First-principles data

According to HSE06 (partly with r²SCAN force constants) + T-matrix and Boltzmann transport, interstitial Pt in diamond cubic Si (Fd-3m) (neutral, 1e20 defects/cm³) (remark: the same calculation in r2SCAN missed its lab check; from a small supercell, whose images affect the defect strongly; rough, as an atom is too loosely held to be harmonic) has a 300 K lattice thermal conductivity with phonon MFPs boundary-limited to 20 nm of 12.7 W/mK, a 300 K lattice thermal conductivity with phonon MFPs boundary-limited to 100 nm of 22.9 W/mK and a 300 K lattice thermal conductivity with phonon MFPs boundary-limited to 1000 nm of 32.2 W/mK.

At the r²SCAN + T-matrix and Boltzmann transport level, a gold-for-gallium substitution (AuGa) in GaAs (gallium arsenide) (charge state -2, free-carrier scattering neglected, defect concentration 1 × 10²⁰ cm⁻³) (remark: this method missed its lab check on dopants that give free carriers; the defect's scattering is probably a little low) shows a lattice thermal conductivity at room temperature with defect scattering from force-constant changes only of 26.8 W/mK.

At the HSE06 (partly with r²SCAN force constants) + T-matrix and Boltzmann transport level, a molybdenum-for-boron substitution (MoB) in c-boron nitride (q = +1, S = 2/2, without phonon–carrier scattering, n_def = 1×10²⁰ cm⁻³) (remark: the same calculation in r2SCAN missed its lab check on dopants that give free carriers; leaves out scattering by the defect's spin or reorientation; from a small supercell, whose images affect the defect strongly) shows a κ_L (300 K, defect mass perturbation only) of 358 W/mK.

At the PBEsol (partly with r²SCAN force constants) + T-matrix and Boltzmann transport level, hydrogen in an interstitial position (H_i) in 4H-silicon carbide (4H, q = +1, n_def = 1×10²⁰ cm⁻³, without phonon-carrier scattering, isotropic average) (remark: the same calculation in r2SCAN missed its lab check on dopants that give free carriers; the defect's scattering is probably a little low; rough, as an atom is too loosely held to be harmonic; rough, as it relaxed to another structure than r2SCAN's; that move may be an artifact of one k-point; rough, as its distortion may be an artifact of one k-point) shows a 300 K lattice thermal conductivity with phonon MFPs boundary-limited to 20 nm of 26.8 W/mK, a 300 K lattice thermal conductivity with phonon MFPs boundary-limited to 100 nm of 64.3 W/mK and a 300 K lattice thermal conductivity with phonon MFPs boundary-limited to 1000 nm of 143 W/mK.

At the r²SCAN + T-matrix and Boltzmann transport level, the O vacancy in monoclinic gallium oxide (1×10²⁰ cm⁻³ defects in the +2 charge state, three-coordinate oxygen site bonded to two octahedral gallium atoms, without scattering by free carriers, axes chosen so that b < c < a) (remark: this method missed its lab check on dopants that give free carriers; the defect's scattering is probably a little low; a lower structure may have been missed; this charge state may not be the stable one) shows a κ_L along a at room temperature of 10.2 W/mK, a phonon thermal conductivity in the b direction at room temperature of 15.3 W/mK and a phonon thermal conductivity normal to the (001) plane at room temperature of 12.9 W/mK.

According to HSE06 (partly with r²SCAN force constants) + T-matrix and Boltzmann transport, interstitial H in wurtzite InN (P63mc) (charge +1, no free-carrier scattering, 1e20 defects/cm³) (remark: the same calculation in r2SCAN missed its lab check on dopants that give free carriers; the defect's scattering is probably a little low; from a small supercell, whose images affect the defect strongly; rough, as an atom is too loosely held to be harmonic) has a lattice thermal conductivity perpendicular to the c axis at room temperature of 66.1 W/mK and a κ_L ∥ c at room temperature of 73.5 W/mK.

According to HSE06 (partly with r²SCAN force constants) + T-matrix and Boltzmann transport, the O vacancy in wurtzite beryllium oxide (P63mc) (defect conc. 1E20/cm³, charge 0) (remark: the same calculation in r2SCAN missed its lab check; a lower structure may have been missed; this charge state may not be the stable one) has a lattice thermal conductivity perpendicular to the c axis at room temperature of 246 W/mK and a κ_L ∥ c at room temperature of 247 W/mK.

At the HSE06 (partly with r²SCAN force constants) + T-matrix and Boltzmann transport level, a germanium-for-tin substitution (GeSn) in tetragonal rutile tin dioxide (neutral defects, 1 × 10²⁰ cm⁻³, directionally averaged) (remark: the same calculation in r2SCAN missed its lab check) shows a 300 K lattice thermal conductivity with phonon MFPs boundary-limited to 20 nm of 11.5 W/mK, a 300 K lattice thermal conductivity with phonon MFPs boundary-limited to 100 nm of 21.7 W/mK and a 300 K lattice thermal conductivity with phonon MFPs boundary-limited to 1000 nm of 34.4 W/mK.

At the HSE06 (partly with r²SCAN force constants) + T-matrix and Boltzmann transport level, H on O's site in MgO (Fm-3m) (charge +1, no free-carrier scattering, 1e20 defects/cm³) (remark: the same calculation in r2SCAN missed its lab check on dopants that give free carriers; the defect's scattering is probably a little low) shows a lattice thermal conductivity at room temperature with defect scattering from force-constant changes only of 49.2 W/mK.

According to HSE06 (partly with r²SCAN force constants) + T-matrix and Boltzmann transport, a scandium-for-indium substitution (ScIn) in ZnInGaO4 (indium gallium zinc oxide) (R3m) (ordered structure, neutral defect, directionally averaged) (remark: the same calculation in r2SCAN missed its lab check; the real, disordered material conducts heat much less well) has a lattice thermal conductivity at room temperature for a defect concentration of 1 × 10¹⁷ cm⁻³ of 25.4 W/mK, a k_L (300 K, defect conc. 1e18 cm⁻³) of 25.4 W/mK, a lattice thermal conductivity κ_l (300 K, 1e19 defects/cm³) of 25.2 W/mK, a lattice heat conductivity for 1 × 10²⁰ defects per cubic centimetre at room temperature of 24.1 W/mK and a κ_L at room temperature with 1 × 10²¹ defects/cm³ of 18.6 W/mK.

According to HSE06 (partly with r²SCAN force constants) + T-matrix and Boltzmann transport, an antimony-for-arsenic substitution (SbAs) in c-boron arsenide (defect conc. 1E20/cm³, charge 0) (remark: the same calculation in r2SCAN missed its lab check) has a κ_L (300 K, defect mass perturbation only) of 237 W/mK and a lattice thermal conductivity at room temperature with defect scattering from force-constant changes only of 786 W/mK.

At the HSE06 (partly with r²SCAN force constants) + T-matrix and Boltzmann transport level, H on C's site in C (Fd-3m) (charge +1, H relaxed off the site, no free-carrier scattering, 1e20 defects/cm³) (remark: the same calculation in r2SCAN missed its lab check on dopants that give free carriers; from a small supercell, whose images affect the defect strongly) shows a κ_L (300 K, defect mass perturbation only) of 1850 W/mK and a lattice thermal conductivity at room temperature with defect scattering from force-constant changes only of 678 W/mK.

According to PBEsol (partly with r²SCAN force constants) + T-matrix and Boltzmann transport, F on O's site in α-Al2O3 (R-3c) (charge -1, F relaxed off the site, like an interstitial beside a vacancy, no free-carrier scattering, 1e20 defects/cm³, averaged over directions) (remark: the same calculation in r2SCAN missed its lab check on dopants that give free carriers; the defect's scattering is probably a little low) has a lattice thermal conductivity at room temperature with defect scattering from force-constant changes only of 24.5 W/mK.

At the PBEsol (partly with r²SCAN force constants) + T-matrix and Boltzmann transport level, C on Al's site in wurtzite AlN (P63mc) (neutral, 1 unpaired electron, C relaxed off the site, 1e20 defects/cm³, averaged over directions) (remark: the same calculation in r2SCAN missed its lab check; leaves out scattering by the defect's spin or reorientation) shows a κ_L (300 K, defect mass perturbation only) of 272 W/mK and a lattice thermal conductivity at room temperature with defect scattering from force-constant changes only of 169 W/mK.

At the PBEsol (partly with r²SCAN force constants) + T-matrix and Boltzmann transport level, interstitial O in zinc-blende AlAs (F-43m) (charge -2, no free-carrier scattering, 1e20 defects/cm³) (remark: the same calculation in r2SCAN missed its lab check on dopants that give free carriers; the defect's scattering is probably a little low) shows a 300 K lattice thermal conductivity with phonon MFPs boundary-limited to 20 nm of 5.15 W/mK, a 300 K lattice thermal conductivity with phonon MFPs boundary-limited to 100 nm of 9.76 W/mK and a 300 K lattice thermal conductivity with phonon MFPs boundary-limited to 1000 nm of 18.2 W/mK.

According to HSE06 (partly with r²SCAN force constants) + T-matrix and Boltzmann transport, nitrogen in an interstitial position (N_i) in zinc blende boron phosphide (charge state +1, free-carrier scattering neglected, defect concentration 1 × 10²⁰ cm⁻³) (remark: the same calculation in r2SCAN missed its lab check on dopants that give free carriers; from a small supercell, whose images affect the defect strongly) has a lattice thermal conductivity κ_L at room temperature with the defect modeled as a massless force-constant perturbation of 217 W/mK.